Simulation summary

* Nb2Mn3Ir in P6_3/mmc, No. 194, j: 1.0, double counting: fixed, bands: r2scan, kelvin: 600: r²SCAN+DMFT at 600 K with J = 1 eV and a fixed double counting, paramagnetic, with an assumed rate for phonons paramagnet's resistivity at 600 K by DMFT 113 μΩ cm, paramagnet's Seebeck coefficient at 600 K by DMFT -5 μV/K
* Ge4SiS6 in Cc, No. 9: AMSET (on r²SCAN's bands) mobility of electrons in the photodiode 10.8 cm²/(V s), mobility of holes in the photodiode 7.3 cm²/(V s)
* C6Te2F12 in P2_1/c, No. 14: r²SCAN formation energy -1.30 eV per atom
* Au5Cd8 in I-42m, No. 121, without spin polarization: r²SCAN density 12.26 g/cm³, cohesive energy 2.11 eV/atom, states at Fermi level 0.172 per eV per atom
* rock-salt CaO in Fm-3m: r²SCAN shear modulus 82 GPa, Young's modulus 200 GPa [measured: shear modulus 81.12 GPa (rock salt, 298 K, Hill average of single-crystal constants, pulse ultrasonics), Young's modulus 200 GPa (ceramic)]
* Mg2GeO4 in Fd-3m: HSE06, with r²SCAN's spin-orbit correction calculated band gap in the photodiode 5.21 eV
* GaAl2P3 in Cc, No. 9: r²SCANh (remark: without LO-TO splitting) highest zone-center phonon frequency 449 cm⁻¹
* YZrSn in I4/mmm, No. 139, start: r²SCAN: G0W0@r²SCAN lifetime of electrons at 2 eV by G0W0 4.9 fs, inelastic mean free path of electrons at 2 eV by G0W0 1.9 nm, lifetime of holes at 2 eV by G0W0 4.3 fs, inelastic mean free path of holes at 2 eV by G0W0 0.9 nm, inelastic mean free path of electrons at 5 eV by G0W0 0.4 nm
* Sr2CuN2 in I4/mmm, No. 139: r²SCAN density 4.85 g/cm³, energy above competing phases 42 meV/atom, cohesive energy 3.98 eV/atom, states at Fermi level 0.43 per eV per atom
* Sr2BeSi2O7 in P-42_1m, No. 113: HSE06 calculated band gap 6.80 eV
* scheelite CaWO4(001) surface: r²SCAN ionization potential 7.87 eV
* LiCu2AsS4 in I-42m: Boltzmann equation in r²SCAN ratio of the best direction's lattice thermal conductivity to the worst's at 300 K by the Boltzmann equation in r2SCAN 1.07, lattice thermal conductivity in its worst direction at 300 K by the Boltzmann equation in r2SCAN 4.66 W/(m K), mean width of the phonons, as a share of their frequency, in r2SCAN at 300 K 3.7 %, mean lattice thermal conductivity at 300 K by the Boltzmann equation in r2SCAN 4.76 W/(m K)
* NiPdGe2 in P21/m, (001) surface, no spin: r²SCAN work function 4.42 eV
* CsBr3 in Pnma: r²SCAN electronic permittivity by r2SCAN 3.27
* NaCd in Fd-3m, No. 227: r²SCAN volume 23.8 Å³ per atom
* ScWO4 in Cmmm, No. 65: r²SCAN+U density 6.93 g/cm³, energy above competing phases -14 meV/atom